When Pb3HfNb2O9 [No. 65] (-2.4% (001) biaxial strain) is calculated with DFT (r2SCAN), the atomic volume is 13.1 A^3/atom.
When Zr3Cu [No. 221] (-1% axial strain in the [111] direction) is calculated with PET-OMat-S (machine-learned potential), the atomic volume is 20.0 A^3/atom.